With RPBE, we obtain for an ordered alloy with Be substituting for 1 of 16 W atoms in W [Im-3m] (neutral W15Be supercell, space group Pm-3m, uniaxial tension along [100], transverse stresses relaxed) a true tensile stress σ at ε = 1% of 3.40 GPa, a true tensile stress σ at ε = 2.5% of 8.03 GPa, a true tensile stress σ at ε = 5% of 14.7 GPa, a true tensile stress σ at ε = 7.5% of 19.4 GPa, a true tensile stress σ at ε = 10% of 22.0 GPa and a true tensile stress σ at ε = 12.5% of 22.9 GPa.
Calculations on the reaction Al(CH3CH(CH2)CH3)3Cl* + NiCl* → Al(CH3CH(CH2)CH3)2Cl* + Ni(CH3CH(CH2)CH3)Cl* on Al-terminated NiAl(100) with RPBE//rev-vdW-DF2 yield a barrier height from the separately adsorbed reactants of 0.77 eV.
Calculations on interstitial H in Zn2SnO4 [P4122] with DD-RSH-CAM (remark: a lower state may be missing; this method missed its lab check) yield a most positive stable charge state of 1 e and a q_min (lowest stable charge state) of 0.00 e.
With r2SCAN, we obtain for H diffusion along the coincidence interface of Ru(0001) with N-terminated WC-type TaN(0001) (16:13 lattice match, 13.9° rotation, strains of 2.2% and 2.2% in TaN) (remark: this method missed its lab check; an idealized interface) a relative energy of substitutional H, referenced to the most stable H state there of 0.04 eV and a relative energy of interstitial H, referenced to the most stable H state there of 0.00 eV.
With r²SCAN+rVV10, we obtain for the short-circuited TiN(111)/wz-AlN(0001)/TiN(111) heterostructure with each electrode terminated by its Ti plane (8 cation planes thick, rock-salt TiN strained to fit the film, abrupt single-domain model, with 2/3 N added for each outermost cation at its top interface, polarized toward the top interface, planes counted from the interface that the polarization points away from) (remark: not checked against measurements) a polar cation–anion offset (out of plane, cation plane no. 1) of 0.59 angstrom, a polar cation–anion offset (out of plane, cation plane no. 2) of 0.60 angstrom, a polar cation–anion offset (out of plane, cation plane no. 3) of 0.60 angstrom, a polar cation–anion offset (out of plane, cation plane no. 4) of 0.60 angstrom, a polar cation–anion offset (out of plane, cation plane no. 5) of 0.60 angstrom and a polar cation–anion offset (out of plane, cation plane no. 6) of 0.60 angstrom.
Calculations on an O atom (of a hydroxyl; neighbours In at 2.13 Å (which has 5 O), In at 2.14 Å (6 O); H at 0.977 Å; 0.98 Å from the defect) at interstitial H (charge +1; as a hydroxyl; nearest metals In at 2.6 Å, In at 2.8 Å, In at 2.8 Å, Ga at 3.3 Å and In at 3.6 Å) in amorphous In-Ga-O with In:Ga = 2:1 with r2SCAN (remark: not checked against measurements; a learned potential made the glass; without the cell's charged background, about 0.2 eV higher per unit of positive charge; with the core hole its sign may differ) yield an initial-state chemical shift of the O 1s binding energy from its mean in the defect-free film of 0.44 eV and a defect-induced initial-state shift in the O 1s binding energy of the same atom of 0.52 eV.
With rev-vdW-DF2, we obtain for the band of the antisymmetric deformation of CH3 bonded to Ga (4 modes per cell) at the reacting site after the step O-SiMe3* + GaMe3 → O-GaMe2* + SiMe4 (earlier: SiMe3(NMe2) binds at O-H and loses NMe2 as HNMe2) on (101)-oriented alpha-cristobalite SiO2 with 4.9 Q3 Si-OH surface sites per nm² (slab model with a cell area of 1.6 nm²) (remark: not checked against measurements; the product may have lower forms) an out-of-plane IR intensity per cell of 4.0 km/mol.
With DD-PBE0 on HSE06 geometries, we obtain for the (Ca_Ga + V_O) complex in β-Ga2O3 [C2/m] (charge +2, spin 1/2, on the Ga site with 4 O at a mean 1.84 Å and the O site with 3 Ga at a mean 1.91 Å, about C1 symmetry, nucleus: Ca with 5 O at 2.10 to 2.71 Å, part of the defect, 2.34 Å from the atom with the most spin) an eQV_zz/h for ⁴³Ca of 3.69 MHz and an atomic spin population (Voronoi partitioning) of -0.004 electrons.
With harmonic transition-state theory on rev-vdW-DF2, we obtain for the reaction cyclo[C(CH3)(NCH3)N(CH3)SiH2]* → SiH2C(CH3)(NCH3)2* on Ni/Si-terminated NiSi(010) (axes b < a < c) (remark: this method missed its lab check on barriers; the barrier may be far too high, as the path may not begin at the reactant's lowest pose; only an estimate, as no saddle converged) a lg(k_rev/s⁻¹) at 300 °C of 4.2.
Calculations on an O atom (bonded to 1 In and 2 Ga; 2.64 Å from the defect) at interstitial H (charge -1; as H on metal; nearest metals Ga at 1.7 Å, Ga at 1.9 Å, In at 3.3 Å, Ga at 3.4 Å and Ga at 3.4 Å) in amorphous In-Ga-O with In:Ga = 1:2 with HSE06 on r²SCAN geometries (remark: such values missed their lab check; a learned potential made the glass; usually not the lowest form at this charge) yield a C_Q (e²qQ/h) of ¹⁷O of 5.16 MHz.
Calculations on the reaction ZrCpCl3* → ZrCl3* + (Cp)* on Si-terminated ZrSi2(021) (axes c < a < b) with harmonic transition-state theory on rev-vdW-DF2 (remark: this method missed its lab check on barriers) yield a log10 k_fwd (s⁻¹) at 200 °C of -2.3, a log10 k_fwd (s⁻¹) at 300 °C of 0.4, a log10 k_fwd (s⁻¹) at 400 °C of 2.4, a log10 of the reverse rate constant in s⁻¹ at 300 °C, per site at unit coverages of 0.2 and a reactive sticking coefficient at 300 °C (log10) of -4.8.
Calculations on Pd-segregated Cu(001)/TiN(001) coincidence interface (solute coverage 1 atom per 0.83 nm², 13:9 coincidence cell, 33.7° rotation, TiN strained 1.5% and 1.5%) with PBEsol (remark: the same calculation in r2SCAN missed its lab check; an idealized interface, with no sites tried inside the TiN) yield a change in Griffith work of interfacial separation per solute atom (Rice-Wang, negative if embrittling), solute on the TiN fracture surface of 2.33 eV.